DFT results

[r2SCAN with spin–orbit coupling] B19 MoRh (space group Pmma) (remark: not checked against measurements; the lattice has imaginary phonons at 295 K in one or more functionals): ballistic conductance per unit area across the (111) plane = 1.24 ×10¹⁵ S/m², ballistic conductance per area, mean over all planes = 1.16 ×10¹⁵ S/m²
[DFT-r2SCAN] amorphous InGaZnO_x (In/Ga/Zn molar ratio 2/2/1), Ga atom (bonded to 4 O at 1.79 to 1.88 Å), defect-free, melt-quenched sample 1 (remark: such values missed their lab check; a learned potential made the glass): NQCC C_Q for Ga-71 = -24.0 MHz, EFG asymmetry parameter η = 0.26
[r2SCAN with spin–orbit coupling] LuGa3 (space group Pm-3m) (remark: not checked against measurements): total Fermi surface area, summed over both spins = 33.4 Å⁻², average Fermi velocity = 10.3 ×10⁵ m/s, g(EF), electronic density of states per atom at the Fermi level = 0.421 states/(eV atom)
[transition-state theory on r2SCAN+rVV10] amorphous HfO2 with 6.7 OH per nm², reaction [I]* + HfCp(NMe2)3 → NMe2* + [I]Hf(C5H5)(NMe2)2 (HfCp(NMe2)3 = (cyclopentadienyl)tris(dimethylamido)hafnium) at a full inhibitor layer of iodoethane (bound by EtI → C2H5* + I*; 1.7 per nm²), less one molecule per cell,, 1.19 nm² cell, gas at 10 Pa (remark: not checked against measurements; one patch of a glass that a learned potential made; with estimated vibrations): base-10 logarithm of the Arrhenius A factor for reaction from the adsorbed precursor state in s⁻¹ at 250 °C = 11.8, log10[k(250 °C)/s⁻¹] for the adsorbed precursor state reacting = -4.0
[DFT-HSE06] wurtzite BeO (space group P6_3mc), nickel in an interstitial position (Ni_i) (remark: a lower state may be missing; this method missed its lab check on levels): 0–0 transition energy for hole capture starting from charge state 0 = 5.35 eV, lattice relaxation energy for hole capture by the 0 charge state = 1.97 eV, average phonon energy for hole capture in charge state 0 = 78 meV, ΔEb (classical, nonradiative hole capture, q = 0) = 1.46 eV, emission peak energy for radiative hole capture in charge state 0 = 3.39 eV, emission linewidth at 300 K for hole capture by the 0 charge state = 0.97 eV
[DFT-HSE06] tetragonal (P42/nmc) ZrO2 with S on 6.25% of the anion sites, fully relaxed Zr32O60S4 supercell (remark: not checked against measurements; the tetragonal cell is distorted, and is tetragonal only on average): mean optical dielectric constant = 4.96
[optB88-vdW//r2SCAN+rVV10] amorphous Si3N4 with 4.3 NH2 and 4.3 NH per nm², reaction Zr(NMe2)4 → ZrC8H24N4* (in which the surface's N-Si bond parts; Zr(NMe2)4 = tetrakis(dimethylamido)zirconium), 1.16 nm² cell (remark: r2SCAN+rVV10 missed its lab check on barriers; its edge-sharing tetrahedra may be unusually reactive; one patch of a glass that a learned potential made; the slab has a lower form): surface reaction barrier starting from the adsorbed state = 1.27 eV, ΔE‡ relative to the separated reactants = -0.05 eV
[optB88-vdW//rev-vdW-DF2] reaction HMe-amd* → Me-amd* + H* on Ni-terminated δ-Ni2Si(100) (axes b < a < c), HMe-amd: N,N'-dimethylacetamidine, Me-amd: N,N'-dimethylacetamidinate (remark: the same calculation in rev-vdW-DF2 missed its lab check): activation barrier relative to the adsorbed reactant = 0.99 eV, ETS relative to the gas-phase reactant = -1.01 eV
[r2SCAN+rVV10//rev-vdW-DF2] the reaction NHNH* → 2 NH* on Hf/N-terminated HfN(100) (remark: the same calculation in rev-vdW-DF2 missed its lab check; the program warned about an electronic state): activation barrier relative to the adsorbed reactant = 1.07 eV, ETS relative to the gas-phase reactant = -2.42 eV
[CCSD(T)//ωB97X-D3(BJ)] the gas-phase dissociative electron attachment e⁻ + POF2 → POF + F⁻ (remark: not checked against measurements): thermochemical reaction threshold ΔE(0 K) = -0.18 eV
[DFT-r2SCAN] non-crystalline In2O3, O atom (bonded to 4 In; 3.11 Å from the defect) at an O vacancy holding one H (charge +1; as H on metal; the missing O was bonded to 4 In; nearest metals In at 2.0 Å, In at 2.5 Å, In at 2.6 Å, In at 3.0 Å and In at 3.7 Å) (remark: not checked against measurements; a learned potential made the glass; without the cell's charged background, about 0.2 eV higher per unit of positive charge; with the core hole its sign may differ): O 1s XPS binding energy shift (initial-state approximation) referenced to the mean of all O sites in the defect-free film = 0.15 eV, ΔEB(O 1s, initial state) with respect to the same site in the defect-free cell = -0.04 eV
[PBE0-D3(BJ)] gaseous Ru(iPrCp)2: molecular dipole = 0.32 D, highest occupied molecular orbital (HOMO) energy = -5.92 eV, calculated frontier orbital energy gap = 5.71 eV, ZPVE = 889.3 kJ mol⁻¹, standard molar entropy S°_m(298 K) = 541 J/(mol K), harmonic frequency of the mode with the highest IR intensity = 3127 1/cm
[PBEsol on r2SCAN geometries] the intrinsic stacking fault on (111) in a random fcc Cu0.75Pt0.25 alloy, without segregation (remark: the same calculation in r2SCAN missed its lab check): SFE = 65.8 mJ/m²
[r2SCAN+rVV10] bare Ir(111) facet, reaction Cl* + AlMe2* → AlMe2Cl (ligand's removal by a reducing agent's fragment; following AlMe2Cl → AlMe2* + Cl*; the grafted Al is bonded to three Ir of the surface), lateral cell area of 1.02 nm² (remark: not checked against measurements): energy barrier = 0.22 eV, Eb,rev referenced to the adsorbed products = 0.29 eV, overall energy barrier including desorption (largest rise from any state to a later one) = 2.41 eV
[optB88-vdW//r2SCAN+rVV10] m-ZrO2(-111) hydroxylated with 4.5 bridging OH nm⁻², reaction O-H* + Hf(NMe2)4 → O-Hf(NMe2)3* + HNMe2 (Hf(NMe2)4 = tetrakis(dimethylamido)hafnium) at a full inhibitor layer of bis(dimethylamino)dimethylsilane (bound by SiMe2(NMe2)2 + H* → SiC4H12N* + C2H7N; 2.3 per nm²), less one molecule per cell,, slab cell with a surface area of 1.33 nm² (remark: not checked against measurements): ΔE‡ relative to the separated reactants = -1.46 eV, surface reaction barrier starting from the adsorbed state = 0.50 eV, ETS(inhibited) − ETS(uninhibited), each at its best site = 0.76 eV, energy change of reaction from isolated reactants to adsorbed products = -1.99 eV, ΔE, separated reactants → separated products = -2.43 eV
[DFT-r2SCAN] Cu (space group Fm-3m), (111) cleavage through a layer of substitutional Al on Cu sites, Γ_Al = 4.52 nm⁻² (1 per 4 primitive 2D cells), cell charge q = 0, cleaved between atomic planes spaced by 2.06 Å: unrelaxed separation energy at an opening displacement of 0.25 Å = 0.284 J/m2, unrelaxed separation energy at an opening displacement of 0.45 Å = 0.696 J/m2, unrelaxed separation energy at an opening displacement of 0.65 Å = 1.123 J/m2, unrelaxed separation energy at an opening displacement of 0.9 Å = 1.594 J/m2, unrelaxed separation energy at an opening displacement of 1.4 Å = 2.256 J/m2, unrelaxed separation energy at an opening displacement of 2.2 Å = 2.759 J/m2
[DFT-PBEsol] isolated Ni atom on a single MoS2 layer, prior to any reaction with the substrate (remark: the same calculation in r2SCAN+rVV10 missed its lab check): Eb = E_slab + E_atom − E_slab+atom = 4.04 eV
[LAK on r2SCAN geometries] In-Zn-O in the amorphous phase (In:Zn at. ratio 1:2), O atom (bonded to 4 In; 2.73 Å from the defect) at an O vacancy holding two H (charge +2; as one H on metal and a hydroxyl; the missing O was bonded to 2 In and 2 Zn; nearest metals Zn at 2.0 Å, In at 2.1 Å, In at 2.6 Å, Zn at 3.0 Å and Zn at 3.0 Å) (remark: such values missed their lab check; a learned potential made the glass): ¹⁷O NMR quadrupolar coupling parameter C_Q = 4.09 MHz
[B2GP-PLYP-D3(BJ)//ωB97X-D3(BJ)] reaction IrO2Br2(g) → IrOBr2(g) + O(g) (remark: not checked against measurements; spin-contaminated): bond dissociation energy at 0 K = 3.17 eV
[r2SCAN with semicore states] amorphous Ga-Zn oxide (Ga:Zn = 5:1), O atom (bonded to 2 Ga and 1 Zn at 1.86 to 2.04 Å) (the higher in coupling of 2 such), defect-free, quenched sample 2 (remark: such values missed their lab check; a learned potential made the glass): ¹⁷O NMR quadrupolar coupling parameter C_Q = 5.62 MHz
[a mean-field microkinetic model on RPBE//rev-vdW-DF2 (worse than guessing on published processes)] thermal ALD of NiSi2 on Si-terminated NiSi2(111) from Ni(iPr-dad)2, then SiH3Cl, doses: 10 Pa for 2 s then 100 Pa for 10 s, with 5 s purges, iPr-dad: 1,4-diisopropyl-1,4-diazabutadiene (remark: this model missed its lab check; growth from the precursor alone may be false; the model has no sink for the precursor's carbon, so any that stays limits growth; some by-products' volatility is assumed; no growth of NiSi2; that may be false, as this functional puts deposition too far uphill): net Ni loading per cycle at T = 100 °C = 0.00 atoms/nm², net Si loading per cycle at T = 100 °C = 0.00 atoms/nm², net Ni loading per cycle at T = 200 °C = 0.00 atoms/nm², net Si loading per cycle at T = 200 °C = 0.00 atoms/nm², net Ni loading per cycle at T = 300 °C = 0.00 atoms/nm², net Si loading per cycle at T = 300 °C = 0.00 atoms/nm²
[HSE06 on r2SCAN+rVV10 geometries] single layer of NbOI2-type NbOBr2, at -2% strain along the metal-oxygen chain axis with the other axis held, relaxed from a polar start (remark: not checked against measurements; it has no polar well): calculated band gap Eg = 1.76 eV
[RPBE//PBE0-D3(BJ)] gas-phase reaction Al(CH2CHCH2)Cl2 → Al(CH2CHCH)Cl + HCl (remark: not checked against measurements): ΔrH(298 K) = 212.2 kJ mol⁻¹
[harmonic transition-state theory on rev-vdW-DF2] elementary step Al(CH3)2* + TaF5* → Al(CH3)2F* + TaF4* on Al-terminated Al3Ta(110) (remark: this method missed its lab check on barriers): log10 of the forward rate constant in site⁻¹ s⁻¹ at 200 °C and unit coverages = 11.8, log10 of the forward rate constant in site⁻¹ s⁻¹ at 300 °C and unit coverages = 11.9, log10 of the forward rate constant in site⁻¹ s⁻¹ at 400 °C and unit coverages = 12.0, base-10 logarithm of the per-site reverse rate constant in s⁻¹ at 300 °C and unit coverages = 5.3
[DFT-r2SCAN] wurtzite GaN (space group P63mc), Na on Ga's site, net spin 1 μB at charge -1 and 0 μB at charge -2 (remark: this method missed its lab check): (-/2-) thermodynamic transition level above the valence band edge = 0.84 eV, (-/2-) thermodynamic transition level below the conduction band edge = 1.53 eV
[RPBE//rev-vdW-DF2] adsorbed CH2CHCCH2 on Mo(110) (remark: the same calculation in rev-vdW-DF2 missed its lab check): formation energy relative to CH4(g) and H2(g) = 3.62 eV
[RPBE//r2SCAN+rVV10] hydroxylated α-cristobalite SiO2(101) with 4.9 single silanols per nm², reaction O-Mo(NtBu)2(NMe2)* → O-Mo(NtBu)(NMe2)(NH)* + Me2C=CH2 (alkene elimination; following O-H* + Mo(NtBu)2(NMe2)2 → O-Mo(NtBu)2(NMe2)* + HNMe2; the grafted Mo is bonded to one O of the surface), lateral cell area of 1.63 nm² (remark: not checked against measurements): E_rxn to fully separated products = 1.71 eV, reaction energy to the separated products at the best site found = 0.39 eV, reaction energy, final state = products on the surface before desorption = 1.96 eV, E_des of the gaseous product = -0.25 eV
[DFT-r2SCAN] amorphous InGaZnO_x (In/Ga/Zn molar ratio 1/3/2), In atom (bonded to 6 O; 2.78 Å from the defect) at interstitial H (charge -1; as a hydroxyl; nearest metals Zn at 2.4 Å, In at 2.7 Å, In at 2.8 Å, Ga at 2.8 Å and Ga at 3.0 Å) (remark: such values missed their lab check, which had only other elements; a learned potential made the glass; it may ionize in a larger cell; metals trap two of the electrons, and in HSE06 such forms are almost never as stable as charge +1): ¹¹⁵In NQCC (C_Q) = -130 MHz, EFG asymmetry parameter η = 0.81
[HISS] Al_Ga + F near the interface of amorphous Al2O3 on amorphous InGaZnO4, 2.2 angstroms inside the InGaZnO4 (amorphous) from interface 1 (remark: one site in one model; shallow levels aren't counted): energetically favored charge state with the Fermi level at the top of the valence band of amorphous InGaZnO4 = 1 e, q at EF = E_CBM of amorphous InGaZnO4 = -1 e
[PBEsol (partly with r2SCAN force constants) + T-matrix and Boltzmann transport] MgO (space group Fm-3m), sulfur incorporated on the oxygen sublattice (S_O), with 1 × 10²⁰ cm⁻³ of charge-neutral defects (remark: the same calculation in r2SCAN missed its lab check): average inverse relaxation time for phonon-defect scattering at 2 THz (force-constant change ΔK only) = 0.13 ns⁻¹, average inverse relaxation time for phonon-defect scattering at 3 THz (force-constant change ΔK only) = 0.89 ns⁻¹, average inverse relaxation time for phonon-defect scattering at 4 THz (force-constant change ΔK only) = 4.0 ns⁻¹, average inverse relaxation time for phonon-defect scattering at 6 THz (force-constant change ΔK only) = 56 ns⁻¹, average inverse relaxation time for phonon-defect scattering at 8 THz (force-constant change ΔK only) = 180 ns⁻¹, average inverse relaxation time for phonon-defect scattering at 12 THz (force-constant change ΔK only) = 190 ns⁻¹
[harmonic transition-state theory on rev-vdW-DF2] PO* + * → O* + P* on Co/Si-terminated CoSi(100), with * a surface site (remark: this method missed its lab check on barriers): log10(k1/s⁻¹), forward step, T = 200 °C = 10.5, log10(k1/s⁻¹), forward step, T = 300 °C = 10.9, log10(k1/s⁻¹), forward step, T = 400 °C = 11.2, base-10 logarithm of the per-site reverse rate constant in s⁻¹ at 300 °C and unit coverages = 8.9
[DFT-HSE06] H interstitial in amorphous InGaZnO4 (cooling rate 3 K/ps), model 1 (168 atoms/cell), Fermi level at EC, reservoir ½H2 (remark: a learned potential made the glass; the activation energy is too high, to judge by measurements; corrected for the glass's own relaxation): E_f + Em (lowest formation energy, long-range migration barrier), q = +1 = 0.41 eV